DFT results

crystal & space group & functional & result \\
\hline
NaV2HSe2 & C2/m, No. 12 & HSE06 & calculated band gap 1.5 eV \\
Hg2As3I & C2/c, No. 15 & r2SCAN+rVV10 & density 7.80 g/cm³; energy above competing phases -20 meV/atom; cohesive energy 2.15 eV/atom \\